Computed values

formula, case, functional, remark, "binding energy (positive if bound) relative to interstitial H 4.9 Å into the amorphous In₂O₃, Fermi level at the VBM of amorphous In₂O₃ [eV]"
indium vacancy with incorporated hydrogen near the interface between amorphous HfO₂ and the amorphous In₂O₃ beneath it, "a-In₂O₃ side of interface 1, d = 0.8 Å", DFT-r2SCAN, one site in one model; includes a wider rearrangement of the stack; not checked against measurements, -0.31